| Compound | Symmetry | Method | Remark | ω_max(Γ) [cm⁻¹] |
|---|---|---|---|---|
| ordered In0.5Ga0.5P0.5As0.5 | Pmm2 | DFT-PBEsol | without LO-TO splitting | 318 |